Calculated properties

Task: estimate the r2SCAN meta-GGA result for N at the O position in m-ZrO2 (at the O site with 3 Zr neighbors (average distance 2.09 Å), spin moment 1 μB in the +4 charge state and 0 μB in the +3 charge state, with the +4 charge state in a metastable structure) (remark: it has rearranged away from the named sites; one charge is never the lowest (negative U); the spin is unsure; from an extrapolated curve; such values missed their lab check).
Answer: reorganization energy in charge state +4, from the optimized geometry of charge state +3 1.18 eV and mean number of phonons emitted (Huang–Rhys factor) on relaxing in charge state +4 from the charge +3 geometry 24

Q: What does r2SCAN+rVV10 give for the reaction O-AlH2(NEtMe2)* + NH3 → O-AlH(NH2)(NEtMe2)* + H2 (co-reactant's ligand exchange; following O-H* + AlH3(NEtMe2) → O-AlH2(NEtMe2)* + H2; the grafted Al is bonded to one O of the surface) on (101) face of α-cristobalite (SiO2) bearing 4.9 single silanols (≡Si–OH) per square nanometre (cell area 1.63 nm²)?
A: The ΔZPE‡ relative to the adsorbed pre-reaction complex is -0.05 eV, the ΔZPE (separated reactants → transition state) is 0.07 eV, the zero-point vibrational energy (ZPVE) correction to the adsorption energy prior to reaction is 0.12 eV and the ΔZPE (separated reactants → separated products) is -0.16 eV.

Q: What does ωB97X-D3(BJ) give for gaseous ScCl3(NMe3)⁺ (doublet, in loosely held pieces, cation of: trichloro(trimethylamine)scandium)?
A: The stockholder (Hirshfeld) charge on Sc is 0.72 e, the Hirshfeld partial charge on each chlorine atom is -0.21 e, the Sc Hirshfeld spin population is 0.00 and the Hirshfeld Nα − Nβ for each Cl atom is 0.00.

Task: estimate the r2SCAN+rVV10 result for a surface Si atom (bonded to 3 Si, and to O of the adsorbate; level with the adsorbate-free surface's top heavy atom) beside reacted HCOOH (turned into CH3O2 (with H from the slab, on Si)) on fully H-covered Si(110) (one terminal H per top Si) (surface coverage 0.80 nm⁻²) (remark: other products may be lower).
Answer: d_min(Si–Si) 2.34 Å, longest Si–Si bond length 2.35 Å and bond length between surface Si and adsorbate O 1.67 Å

Q: What does RPBE//rev-vdW-DF2 give for the reaction Pt(CH3)2(CO)2(g) + 2 H2O(g) → Pt(s) + 4 CO(g) + 5 H2(g) (remark: this method missed its lab check, putting depositions too far uphill)?
A: The electronic energy of reaction is 4.74 eV, the ΔG at 200 °C with each gas at 1 bar is 0.14 eV, the ΔG at 300 °C with each gas at 1 bar is -0.59 eV and the ΔG at 400 °C with each gas at 1 bar is -1.33 eV.

Task: estimate the HSE06 hybrid DFT result for a H interstitial adjacent to a H interstitial in beta-Si3N4 (spin state with total moment 0 μB for defect charge +2 and 1 μB for defect charge +1) (remark: one charge is never the lowest (negative U); the pair isn't bound at some charges).
Answer: (+1/+2) thermodynamic transition level above the valence band edge 3.84 eV and (+1/+2) thermodynamic transition level below the conduction band edge 1.93 eV

Q: What does HSE06 on r2SCAN geometries give for the O atom (of those within 4 Å) whose 1s level changes most at an O vacancy holding one H (charge +1) in amorphous In-Ga-Zn oxide (In:Ga:Zn = 3:2:1) (remark: such values missed their lab check; a learned potential made the glass; some sites include a lasting rearrangement of the glass)?
A: The ¹⁷O C_Q magnitude (mean of 25 sites) is 3.63 MHz, the minimum magnitude of the ¹⁷O quadrupolar coupling constant C_Q over 25 sites is 1.00 MHz, the 25-site maximum of the magnitude of C_Q = eQV_zz/h for O-17 is 6.04 MHz, the 1σ variation over 25 sites in the unsigned ¹⁷O NMR quadrupolar coupling C_Q is 1.46 MHz, the size of the quadrupole coupling C_Q of ¹⁷O, mean over the 3 sites where it's bonded to 3 Ga is 5.36 MHz and the mean absolute ¹⁷O NQCC (C_Q) for the 4 sites with a first coordination shell of 2 In and 2 Ga is 3.00 MHz.

Q: What does rev-vdW-DF2 give for SiF2N(CH3)2 adsorbed on the TiSi2 (131) facet terminated by silicon and titanium (C54 structure, a axis shortest, c axis longest)?
A: The largest Si-F bond length inside the adsorbate is 1.80 Å.

Task: estimate the r2SCAN+rVV10 on r2SCAN geometries result for cleavage through a sheet of interstitial H in the (10-10) plane of GaN (P63mc) (wurtzite structure, 3.02 H per nm² or 1 per 2 primitive cells of the plane, neutral cell, cut between atomic planes 1.84 Å apart, with Ga and N outermost on both sides) (remark: not checked against measurements).
Answer: change in relaxed work of separation per H atom (bulk-to-surface segregation energy, negative if embrittling) -3.55 eV, change in relaxed work of separation ΔW_sep/W_sep,0 relative to the pure crystal -41.7 % and ideal work of separation to form two relaxed surfaces 2.41 J/m²

Q: What does r2SCAN+rVV10//rev-vdW-DF2 give for the reaction Rh(CH2CHCHCH2)(Cp)* + H* → Rh(CH2CHCHCH2)* + CpH* on Rh(111) precovered with 12.7 H per nm² (supercell area of 1.57 nm²) (remark: the same calculation in rev-vdW-DF2 missed its lab check on clean surfaces' barriers; the clean surface's value is doubtful; the barrier may be too low, as DFT didn't follow the whole path; the slab's lower magnetic state isn't used; the clean surface's cell may differ in width)?
A: The coverage-induced shift of the transition-state energy from its clean-surface value, both relative to the gas phase is 0.14 eV.

Task: estimate the RPBE//rev-vdW-DF2 result for RuOF4 adsorbed on the Ru(0001) surface precovered with 11.8 × 10^14 F atoms/cm² (supercell area of 1.02 nm²) (remark: the same calculation in rev-vdW-DF2 missed its lab check on clean surfaces).
Answer: surface binding energy of the adsorbate, Eb (negative if bound) 0.10 eV

Q: What does r2SCAN meta-GGA give for W substituting for Al at the Σ3 (111)[1-10] symmetric tilt grain boundary in CsCl-type RuAl (6.49 solutes per nm² of boundary) (remark: the solute's site lies off the boundary plane)?
A: The shortest W-Ru contact is 2.55 Å, the shortest W-Al contact is 3.05 Å, the Bader charge of the W solute is 0.82 e and the solute-induced expansion normal to the boundary (relative to the clean boundary) is 0.16 Å.

Q: What does HSE06 hybrid DFT give for In at the Hf position adjacent to Mg at the Hf position in monoclinic HfO2 (lowest formation energy configuration for each q) (remark: the pair may not be bound; its two charges lie on unlike sites or axes; not checked against measurements)?
A: The (-3/-1) thermodynamic transition level above the valence band edge is 1.76 eV, the pressure coefficient of ε(-1/-3) − EV is 12 meV/GPa and the pressure coefficient of EC − ε(-1/-3) is -12 meV/GPa.

Q: What does DFT (PBEsol) give for 16-formula-unit rock-salt MgO supercell with 2 Zr_Mg and 4 Li_Mg (lowest-energy arrangement found, stress-free, space group C2/m, pseudocubic axes with a ≤ b ≤ c, single domain at 0 K, clamped strain) (remark: not checked against measurements; r2SCAN+rVV10 misses the rise in permittivity seen in real (Be,Mg)O films)?
A: The εr along a between E = −1 and +1 MV/cm is 14.6, the dielectric polarisation induced along a by a 1 MV cm⁻¹ field is 1.20 μC/cm2 and the a-axis stored energy density U at 1 MV/cm is 0.60 J/cm³.

Task: estimate the harmonic transition-state theory on r2SCAN+rVV10//rev-vdW-DF2 result for *NH3 → *NH2 + *H on CO*-precovered Ir(111), 7.8 CO* nm⁻² (supercell area of 1.03 nm²) (remark: the same calculation in rev-vdW-DF2 missed its lab check on clean surfaces' barriers; the layer rearranges into a higher form than its reference, and a lower one may exist).
Answer: log10 of the forward rate coefficient in s⁻¹ at 200 °C -0.3, log10 of the forward rate coefficient in s⁻¹ at 300 °C 2.1, log10 of the forward rate coefficient in s⁻¹ at 400 °C 3.8, log10(k_rev/s⁻¹) at 300 °C, per site at unit coverages 4.3 and log10 of the reactive sticking coefficient at 300 °C, neglecting site blocking by the layer -5.5

Task: estimate the RPBE result for the Ti-for-Sc substitution at the coincidence-type interphase boundary between (111)-oriented Al3Sc and (0001)-oriented Ru (one impurity atom per 0.87 nm², near-coincidence match of 3:13 surface cells, in-plane rotation 16.1°, misfit accommodated by straining the ruthenium 2.7% and 2.7%) (remark: the same calculation in r2SCAN missed its lab check; an idealized interface, with no sites tried inside the Ru; the conductor would break within itself first).
Answer: change in Griffith work of interfacial separation per solute atom (Rice-Wang, negative if embrittling), solute on the ruthenium fracture surface 1.74 eV

Q: What does r2SCAN with semicore states give for the 60 Ga atoms in amorphous indium gallium oxide with an atomic In:Ga ratio of 1:5 (sample 8, generated by quenching, no defect introduced) (remark: such values missed their lab check; a learned potential made the glass)?
A: The overall mean magnitude of the ⁷¹Ga NMR quadrupolar coupling C_Q is 18.0 MHz, the mean absolute ⁷¹Ga quadrupolar coupling constant C_Q over the 34 sites coordinated by 4 O atoms is 19.6 MHz, the mean absolute ⁷¹Ga quadrupolar coupling constant C_Q over the 23 sites coordinated by 5 O atoms is 15.9 MHz and the mean absolute ⁷¹Ga quadrupolar coupling constant C_Q over the 3 sites coordinated by 6 O atoms is 16.0 MHz.

Q: What does DD-r2SCAN give for Sn on La's site in hexagonal La2O3 (P-3m1) (net spin 0 μB at charge +1 and 1 μB at charge 0, in a metastable form at charge +1) (remark: one charge is never the lowest (negative U))?
A: The offset ΔQ of the potential energy curve minima for charge states +1 and 0 is 3.64 amu^½ Å and the largest single-atom relaxation between charge states +1 and 0 is 0.20 Å.

Q: What does PBEsol on rescaled r2SCAN geometries give for a free-standing (110) slab, 1.69 nm thick, of Al-Sc compound Al2Sc (Fd-3m) (thickness 13 atomic layers, two Al-terminated surfaces, T = 300 K, I ∥ [1-10]) (remark: not checked against measurements)?
A: The conductance per unit width in the ballistic limit (Fermi energy shifted by -0.2 eV) is 11.6 G₀/nm, the conductance per unit width in the ballistic limit (Fermi energy shifted by -0.1 eV) is 10.7 G₀/nm, the conductance per unit width in the ballistic limit (Fermi energy shifted by +0.1 eV) is 9.00 G₀/nm and the conductance per unit width in the ballistic limit (Fermi energy shifted by +0.2 eV) is 8.32 G₀/nm.

Q: What does r2SCAN on r2SCAN+rVV10 geometries give for a free-standing (101) slab of polar orthorhombic (Pca21) Hf0.5Zr0.5O2 with 12 cation layers (c as the polar axis, Hf and Zr alternating plane by plane, 1 by 2 supercell of area 74 Å² with 1 O²⁻ shifted to its positive face from its negative face) (remark: not checked against measurements)?
A: The vacuum level difference between the polar faces (positive minus negative) is 0.66 eV.

Task: estimate the r2SCAN+rVV10 result for a Pt interstitial in orthorhombic Sb2Se3 (Pnma) (remark: this charge state isn't settled).
Answer: shortest Pt–Sb bond length, q = +4 2.54 Å, shortest Pt–Se bond length, q = +2 2.46 Å, shortest Pt–Se bond length, q = 0 2.42 Å, shortest Pt–Se bond length, q = -2 2.53 Å and shortest Pt–Se bond length, q = -4 2.53 Å

Q: What does rev-vdW-DF2 give for CCCHC(C)O adsorbed on Al/Cu-terminated η2-CuAl(001) (axes b < c < a) (remark: the surface itself rearranges)?
A: The shortest interfacial C–Al bond, adsorbate C to surface Al is 1.95 Å, the shortest interfacial C–Cu bond, adsorbate C to surface Cu is 1.93 Å, the shortest interfacial O–Al bond, adsorbate O to surface Al is 1.83 Å, the longest carbon-carbon bond length in the adsorbate is 1.48 Å, the carbon–hydrogen bond length in the adsorbate is 1.09 Å and the carbon–oxygen bond length in the adsorbate is 1.33 Å.

Task: estimate the r2SCAN with HSE06 band edges result for K at the Nb position in ferroelectric LiNbO3 (R3c) (growth conditions chosen to minimise the dopant's formation energy, chemical potentials of -2.87 eV (K) and -7.72 eV (Nb) referenced to the elements) (remark: not converged with the cell's size; not checked against measurements).
Answer: E_f(q = +4, EF = E_VBM) 0.91 eV, E_f(q = +3, EF = E_VBM) 2.79 eV, E_f(q = +2, EF = E_VBM) 3.74 eV, E_f(q = +1, EF = E_VBM) 5.63 eV, E_f(q = 0, EF = E_VBM) 7.13 eV and E_f(q = -1, EF = E_VBM) 9.27 eV

Q: What does r2SCAN meta-GGA give for Nb at the Ti position in antiferrodistortive SrTiO3 (charge +1, atom: O with 1 Nb at 1.96 Å, 1 Ti at 2.01 Å and 4 Sr at 2.67 to 2.94 Å, 2.0 Å from the defect)?
A: The net Bader charge on O in the ground state is -1.30 e and the shift in the QTAIM atomic charge of O from its value in the defect-free crystal is 0.01 e.